MgW₄O₁₂ (P4̄2m) | r²SCAN+U | W 5d contribution to N(E_F) in states per eV per W atom: 0.42 | O 2p contribution to N(E_F) in states per eV per O atom: 0.038
Pd₂Pt₃Ga₈ (Cmmm) | r²SCAN | spectral width of the hyperbolic regime: 0.00 eV | average interband ε₂ between 800 and 2500 nm: 43
Mg₃Au₂In (Pmc2₁) | r²SCAN | CIELAB lightness: 89 | a* (CIELAB colour): 2 | yellowness (b*): 0.00 | C*_ab: 2
BaZn₄Ge₃ (P4/mmm) | r²SCAN | modulus of the zinc nuclear quadrupole coupling e²Qq/h: 4.56 MHz | frequency of the uppermost Zn NQR line: 1.23 MHz